Calculated properties

Formula, System, Theory, Remark, Result
amorphous SiO2 with 4.1 OH groups per square nanometer, "reaction O-H* + O-Hf(C5H5)(NMe2)2* → (O)2Hf(C5H5)(NMe2)* + HNMe2 (later ligand exchange; following O-H* + HfCp(NMe2)3 → O-Hf(C5H5)(NMe2)2* + HNMe2; the grafted Hf is bonded to one O of the surface), 1.45 nm² surface cell", HSE06-D3(BJ)//r2SCAN+rVV10, r2SCAN+rVV10 missed its lab check on barriers; one patch of a glass that a learned potential made, "activation barrier 0.40 eV; reverse barrier (from the adsorbed products) 0.78 eV; overall barrier (largest rise from any state to a later one, desorption included) 0.53 eV"
"H-terminated Si(100)-(2×1), one H per surface dimer atom", "reaction Si-H* + SiCl4 → Si-SiCl3* + HCl, 1.18 nm² supercell", rev-vdW-DF2//r2SCAN+rVV10, r2SCAN+rVV10 missed its lab check on barriers; other bonds change too, activation barrier (from the adsorbed state) 1.84 eV; transition-state energy (relative to the separated reactants) 1.54 eV; largest barrier from a minimum on the path itself 1.94 eV